DFT results

freestanding HfO2 membrane with (-101) faces and 4 cation layers, derived from the monoclinic P21/c polymorph, bare by HSE06 on r²SCAN+rVV10 geometries (remark: not checked against measurements; the film left that phase as it relaxed, and what it became depends on the search) -> surface excess energy per unit area relative to the parent crystal, averaged over both sides 1.405 J m⁻², excess energy over the monoclinic bulk crystal (space group P21/c) 760.2 meV per cation, magnitude of the vacuum potential step across the slab 0.01 eV
methylated amorphous SiO2 (a model of SiOCH), with 2.8 Si-CH3 and 1.4 OH per nm², reaction RuCpEt(CO)2 → Ru(C5H5)Et(CO)* + CO (RuCpEt(CO)2 = dicarbonyl(cyclopentadienyl)(ethyl)ruthenium) at a full inhibitor layer of bis(dimethylamino)dimethylsilane (bound by SiMe2(NMe2)2 + H* → SiC4H12N* + C2H7N; 0.7 per nm²), 1.45 nm² cell by r²SCAN+rVV10 (remark: not checked against measurements; from a constrained structure, not a true saddle; one patch of a glass that a learned potential made; the slab may have a lower form) -> transition-state energy relative to the separated reactants 2.31 eV, activation barrier from the adsorbed state 2.97 eV, shift of the transition-state energy by the inhibitor, inhibited less uninhibited surface, each at its best site 0.95 eV
amorphous InGaZnO4 with a low mass density of 4.75 g cm⁻³, O atom (bonded to 1 In and 2 Zn; 2.94 Å from the defect) at interstitial H (charge -1; as H on metal; nearest metals Zn at 1.7 Å, In at 1.9 Å, In at 3.4 Å, Zn at 3.5 Å and Ga at 3.5 Å) by HSE06 on r²SCAN geometries (remark: such values missed their lab check; a learned potential made the glass; usually not the lowest form at this charge; includes a lasting rearrangement of the glass) -> ¹⁷O QCC (C_Q) 5.35 MHz
bare Ru(0001), reaction MoF6 → MoF5* + F*, 1.01 nm² cell, gas at 10 Pa by transition-state theory on r²SCAN+rVV10 (remark: this method missed its lab check on sticking probabilities) -> log10 of the net rate per site in s⁻¹ at 150 °C, ignoring competing reactions 4.2, log10 of the net rate per site in s⁻¹ at 250 °C, ignoring competing reactions 4.2, log10 of the net rate per site in s⁻¹ at 350 °C, ignoring competing reactions 4.1, log10 of the net rate per site in s⁻¹ at 450 °C, ignoring competing reactions 4.0